Calculated properties

PBE+U run on La3VO7 [Cmcm, no. 63] finished: largest atomic spin magnetic moment = 0.000 Bohr magnetons